Calculated properties

(001) AgSiTeO6 surface (C2/c, No. 15), top layer half a plane of Ag, then 3 O by r2SCAN => shift of the outer Ag atoms toward the vacuum, relative to the slab midplane -0.28 Å
(001) Ba5Se4S surface (Immm, No. 71), top layer half a plane of BaSe, then BaSe and BaS, from the bulk band edges by HSE06 => ionization potential 4.92 eV
(001) Sc3AlO surface (Cmcm, No. 63), top layer ScAl, then Sc and, on the other side, top layer Sc, then O by r2SCAN => mean specific surface energy 1.45 J m⁻², mean surface stress (f_xx + f_yy)/2 (tension positive) 2.3 N/m
Cd4ZnTe5 (R3m, No. 160), point defect Te_i by HSE06 => (+1/0) defect level above the top of the valence band 0.42 eV, (+1/0) defect level below the bottom of the conduction band 1.15 eV